DFT results

Li2BaIrBr8 (P2/m) / HSE06 / size of the largest magnetic moment inside any iridium atomic sphere 0.53 Bohr magnetons
TlNiFe2Cl8 (Cm) / HSE06 / size of the largest magnetic moment inside any iron atomic sphere 3.91 Bohr magnetons / size of the largest magnetic moment inside any nickel atomic sphere 1.66 Bohr magnetons / size of the largest magnetic moment inside any chlorine atomic sphere 0.17 Bohr magnetons